Simulation summary

| Formula | Space group | Method | Remark | Energy of formation [eV per atom] |
|---|---|---|---|---|
| Al8P7As | R3 | r²SCAN+D3(BJ) | doubtful: it includes the strain energy of another functional's geometry | -0.53 |